[r2SCAN+rVV10] MoTeSe/MoTeS heterobilayer: interlayer adhesion energy = 17.8 meV Å⁻², interlayer distance = 3.39 angstrom, interface dipole potential step = -0.0890 eV
[r2SCAN+rVV10] ZnGeN2(100) on cubic HfO2(111), coincidence cell 2: work of separation (WoS) = 1.69 J m-2, minimum distance across the interface d_min = 1.78 angstrom, interfacial dipole energy = 0.605 eV